DFT results

According to HSE06, Ta7BiSr12O32 in #1 has a calculated Eg^SOC of 3.66 eV, a volumetric mass density of 6.27 g cm⁻³ and an energy above the convex hull of competing phases of 51 meV atom⁻¹.

At the HSE06 level, GaAl15C4O16 in Pm shows a calculated Eg^SOC of 5.10 eV.

According to HSE06, Al4InNa3K2Rb6F24 in #160 has a calculated Eg^SOC of 6.24 eV.

According to r2SCANh, W3PoTe12O48 in P-1 has a calculated Eg^SOC of 2.66 eV and a volumetric mass density of 6.78 g cm⁻³.

According to r2SCANh, Sn7RhGa15PtO40 in #1 has a calculated Eg^SOC of 2.47 eV, a volumetric mass density of 6.13 g cm⁻³ and an energy above the convex hull of competing phases of 98 meV atom⁻¹.

At the HSE06 level, AgAu7Se8O24 in #2 shows a calculated Eg^SOC of 0.85 eV.

According to HSE06 (with r2SCAN's spin-orbit coupling added), Al5Mg3BiTe9 in #1 (gap: HSE06, wavelength: 589, thickness: 500) has a calculated Eg^SOC of 1.96 eV and a calculated direct–fundamental bandgap difference ΔEg with spin-orbit coupling (SOC) of 0.02 eV.

According to HSEsol, TcMo7Zn23CuN32 in #8 has a calculated Eg^SOC of 1.91 eV, a volumetric mass density of 6.10 g cm⁻³ and an energy above the convex hull of competing phases of 28 meV atom⁻¹.

According to HSE06, SnZr7O16 in #1 has a calculated Eg^SOC of 5.02 eV.

According to HSEsol, PdCd7Ag16Si8Se24S8 in #8 has a calculated Eg^SOC of 0.93 eV, a volumetric mass density of 5.46 g cm⁻³ and an energy above the convex hull of competing phases of 51 meV atom⁻¹.

At the r2SCANh level, Rb24La7ReO24 in Pm shows a calculated Eg^SOC of 0.74 eV, a volumetric mass density of 4.28 g cm⁻³ and an energy above the convex hull of competing phases of 125 meV atom⁻¹.

At the HSE06+D3 level, SnGa8Mg7Se12S8 in #156 shows a calculated Eg^SOC of 0.20 eV, a volumetric mass density of 4.38 g cm⁻³ and an energy above the convex hull of competing phases of 38 meV atom⁻¹.

According to r2SCANh, Ca17HgSb6B6O18 in #157 has a calculated Eg^SOC of 1.63 eV, a volumetric mass density of 3.70 g cm⁻³ and an energy above the convex hull of competing phases of 19 meV atom⁻¹.

At the r2SCANh level, Ga24In7SbP32 in #215 shows a calculated Eg^SOC of 0.62 eV, a volumetric mass density of 4.31 g cm⁻³ and an energy above the convex hull of competing phases of 61 meV atom⁻¹.

According to HSE06+D3, Na4KCs2SbTe2 in #139 has a calculated Eg^SOC of 1.81 eV and an energy above the convex hull of competing phases of 6 meV atom⁻¹.

According to HSE06, Ba8BiV15O64Se8 in #6 has a calculated Eg^SOC of 2.91 eV.